DFT results

Crystal	Symmetry	System	Method	Result
BaSiF6 (110)	#225	9.0 Å film	hybrid DFT (HSE06)	calculated smallest direct gap 6.679 eV
Pb3S2Se	P21/m	(010) surface, 9.0 Å film	MACE-MPA-0 (machine-learned potential)	surface energy 0.22 J/m²